compound; case; method; remark; quadrupole coupling C_Q of ¹⁷O [MHz]; field-gradient asymmetry η
underdense amorphous InGaZnO4 of density 5.53 g/cm³; "O atom (bonded to 2 In, 1 Ga and 1 Zn; 3.98 Å from the defect) at interstitial H (charge -1; as a hydroxyl; nearest metals In at 2.6 Å, Ga at 2.6 Å, Ga at 3.1 Å, In at 3.3 Å and Ga at 3.4 Å)"; r2SCAN; "such values missed their lab check; a learned potential made the glass; metals trap two of the electrons, and in HSE06 such forms are almost never as stable as charge +1"; -2.16; 0.39